Simulation summary

## monoclinic Al₂Ga₉InN₁₂ (No. 8), neutral Al antisite on the Ga site (site 4 of 6), supercell of 24 atoms
HSE06@PBE results
computed largest spacing between adjacent energy levels near the Fermi level: 3.359 eV
computed energy gap between occupied and unoccupied states: 3.359 eV

## tetragonal nonacobalt octasulfide (No. 139), Ga replacing Co (6-fold site), 1 in every 18 substituted
SevenNet-0 (machine-learned potential) results
substitutional energy: 1.12 eV

## monoclinic S₄SnTi (No. 10), atomically thin sheet, 2L
PBE+D3(BJ) results
energy of cleavage: 0.42 J/m^2

## gallium antimonide, Ge replacing Sb, 1 in every 16 substituted
PBEsol results
remark: doubtful
substitutional energy: 0.36 eV